HISS run on cubic HfRhPdSn (space group F4̄3m) finished: density of states within about 0.4 eV of the Fermi energy = 0.404 states/eV per atom
MS-B86bl run on Hf3TiN (space group Pm-3m) finished: density of states within about 0.4 eV of the Fermi energy = 0.888 states/eV per atom
DFT (PBEsol) run on cubic Nb₂TaMo (space group Fm3̄m) finished: density of states within about 0.4 eV of the Fermi energy = 1.054 states/eV per atom
r²SCAN+rVV10 run on TiNbFe4 (space group F-43m) (remark: doubtful) finished: density of states within about 0.4 eV of the Fermi energy = 0.920 states/eV per atom, spin polarization ratio near the Fermi energy = 2.74 %, largest local spin magnetic moment μ_spin = 2.459 μB